| Compound | Symmetry | System | Method | Remark | Result |
|---|---|---|---|---|---|
| Zn2SeTe | R3m | - | GGA-PBEsol | - | atomic volume 25.2 Å³ per atom |
| In2CuAgTe4 | I-42m | - | GGA-PBEsol | - | atomic volume 31.2 Å³ per atom |
| TiWCu | P4/nmm | - | HSE06 hybrid DFT | - | theoretical bandgap 0.00 eV |
| Zn2CuAg | P4/mmm | - | r2SCAN meta-GGA | - | density of states within about 0.2 eV of the Fermi energy 0.234 states/eV per atom; average band velocity magnitude at E_F 12.56 10⁵ m/s; Drude plasma energy ħω_p averaged over directions 9.107 eV; unscreened plasma energy in the basal plane 9.316 eV; ω_p ∥ c 8.675 eV; direction-averaged ρλ 8.209 10⁻¹⁶ Ω m² |
| GdGaAl3 | Fmm2 | - | HISS | - | theoretical bandgap 0.00 eV |
| Al3Zn5P4 | Cm | - | HSE06 hybrid DFT | doubtful | energy of mixing ΔE_mix (reference states: Al2P and Zn2P, both in space group P-3m1) 14.22 meV atom⁻¹ |
| Pb4SSe2Te | R3m | at 2 gigapascals | r2SCAN+rVV10 | - | theoretical bandgap 0.57 eV |
| AlFe2Si | P4/mmm | ε_biax = -1.2% in the (100) plane | r2SCAN meta-GGA | - | density of states within about 0.2 eV of the Fermi energy 0.812 states/eV per atom; average band velocity magnitude at E_F 2.888 10⁵ m/s; elastic strain energy 4.121 meV atom⁻¹; ⟨σ_∥⟩ (tension positive) -5.247 GPa |
| ScSb3Se2Te4 | R3m | - | vdW-DF-cx | - | atomic volume 29.5 Å³ per atom |
| In2GeTe | I-42d | - | HISS | - | theoretical lowest direct bandgap 0.792 eV; m_h* (harmonic average over directions) 0.107 m_e |
| Hg3PbSeTe3 | R3m | - | HSE06 hybrid DFT | - | atomic volume 36.5 Å³ per atom |
| SiSTe | P21/c | - | PET-OMAD-S+D3(BJ) (machine-learned potential) | - | formation enthalpy -0.34 eV per atom |
| Sn4SSe3 | R-3m | [1-100] axis strained uniaxially by -3.6% | r2SCAN meta-GGA | - | average lateral strain 1.178 % |
| W4Rh | I4/m | - | GGA-PBEsol | - | lowest optical phonon frequency at Γ (imaginary shown as negative) 106.1 cm-1 |
| HfCdZnO4 | Amm2 | - | MACE-MPA-0 (machine-learned potential) | - | formation enthalpy -2.25 eV per atom |
| Sn2S3Se | P-1 | +1.6% biaxial strain in the (100) plane | r2SCAN+D3(BJ) | - | elastic strain energy 5.621 meV atom⁻¹; ⟨σ_∥⟩ (tension positive) 2.263 GPa |